Q: What does r2SCAN give for GaMg$_6$O$_8$ (Fm$\bar{3}$m)?
A: The spin stiffness D is 811 meV Å² and the exchange stiffness is 2.2 pJ/m.

Task: estimate the r2SCAN result for BaRhO3 (R-3m).
Answer: spin stiffness D 300 meV Å² and exchange stiffness 1.7 pJ/m

Q: What does r2SCAN give for Al$_3$IrNi$_2$Ti$_3$ (P$\bar{6}$2m)?
A: The spin stiffness D is 186 meV Å² and the exchange stiffness is 1.0 pJ/m.

Q: What does r2SCAN give for ZrLaBa$_2$O$_6$ (C2/m)?
A: The spin stiffness D is 1700 meV Å² and the exchange stiffness is 4.0 pJ/m.

Q: What does r2SCAN give for Co$_2$W (P6$_3$/mmc)?
A: The spin stiffness D is 750 meV Å² and the exchange stiffness is 28 pJ/m.

Q: What does r2SCAN give for LaCu3Ru4O12 (Im-3)?
A: The spin stiffness D is 500 meV Å² and the exchange stiffness is 3.8 pJ/m.

Task: estimate the r2SCAN result for Ba3Ta2MoO9 (P-3m1).
Answer: spin stiffness D 1060 meV Å² and exchange stiffness 4.1 pJ/m

Task: estimate the r2SCAN result for RuMgSr$_2$O$_6$ (Fm$\bar{3}$m).
Answer: spin stiffness D 154 meV Å² and exchange stiffness 1.0 pJ/m

Q: What does r2SCAN give for TaPtBaO$_6$ (P312)?
A: The spin stiffness D is 118 meV Å² and the exchange stiffness is 0.33 pJ/m.

Q: What does r2SCAN give for Rh$_4$Pd$_3$CaO$_{12}$ (Im$\bar{3}$)?
A: The spin stiffness D is 419 meV Å² and the exchange stiffness is 1.7 pJ/m.

Q: What does r2SCAN give for Ti3Ni2IrGa3 (P-62m)?
A: The spin stiffness D is 255 meV Å² and the exchange stiffness is 1.3 pJ/m.

Task: estimate the r2SCAN result for Co$_4$MoTa (F$\bar{4}$3m).
Answer: spin stiffness D 629 meV Å² and exchange stiffness 25 pJ/m